formula  system  method  ECN of Co  mean bond distance of Co to its bonded neighbours [Å]  ECN of Zr  mean bond distance of Zr to its bonded neighbours [Å]  ECN of O  mean bond distance of O to its bonded neighbours [Å]
antipolar orthorhombic (Pbca) ZrO2 with Co on 6.25% of the cation sites and compensating vacancies on 3.12% of the O sites  stress-free, one quasi-random Zr30Co2O62 cell  r²SCAN+rVV10  5.7  2.135  6.7  2.141  3.4  2.140